First-principles data

- Al(CH3CH(CH2)CH3)3Cl* → Al(CH3CH(CH2)CH3)2Cl* + CH3CH(CH2)CH3* on the Al/Co-terminated CoAl(110) surface: harmonic transition-state theory on rev-vdW-DF2 (remark: this method missed its lab check on barriers; an earlier saddle may be higher) log10 kf(200 °C) in s⁻¹ 7.6, log10 kf(300 °C) in s⁻¹ 8.6, log10 kf(400 °C) in s⁻¹ 9.2, log10 kb (s⁻¹ per site, unit coverages) at 300 °C -1.5
- elementary step CHNH* → CNH* + H* on the Ru/Si-terminated (110) surface of RuSi in the CsCl structure type: harmonic transition-state theory on optB88-vdW//rev-vdW-DF2 (remark: the same calculation in rev-vdW-DF2 missed its lab check on barriers) log10 kf(200 °C) in s⁻¹ 4.4, log10 kf(300 °C) in s⁻¹ 5.9, log10 kf(400 °C) in s⁻¹ 6.9, log10 kb (s⁻¹ per site, unit coverages) at 300 °C 4.1
- the reaction MoO(CH3)Cl3* + H* → MoOCl3* + CH4* on Mo(111): harmonic transition-state theory on rev-vdW-DF2 (remark: this method missed its lab check on barriers; only an estimate, as no saddle converged; a reactant or product has no intact minimum; further bonds break past the saddle) log10 of the forward rate constant in s⁻¹ at 200 °C, per site at unit coverages 11.3, log10 of the forward rate constant in s⁻¹ at 300 °C, per site at unit coverages 11.8, log10 of the forward rate constant in s⁻¹ at 400 °C, per site at unit coverages 12.1
- SiH2* → SiH* + H* on Co/Si-terminated CoSi(100): harmonic transition-state theory on rev-vdW-DF2 (remark: this method missed its lab check on barriers) log10 kf(200 °C) in s⁻¹ 11.4, log10 kf(300 °C) in s⁻¹ 11.8, log10 kf(400 °C) in s⁻¹ 12.0, log10 kb (s⁻¹ per site, unit coverages) at 300 °C 13.0